{"compound": "unsupported ultrathin film of rutile-phase TiO2 (P42/mnm) consisting of 6 cation planes parallel to (100)", "system": "2×2 cell of 54 Å² with 1 (O → 2 Cl) exchanges per face", "method": "r2SCAN+rVV10", "remark": "not checked against measurements", "surface stress component parallel to the 5.90 Å lattice vector (positive = tensile) [N/m]": -0.19, "surface stress f⊥ (perpendicular to the 5.90 Å cell edge, positive for tension) [N/m]": -1.33, "magnitude of the surface stress fxy (x along the 5.90 Å cell edge) [N/m]": 0.07}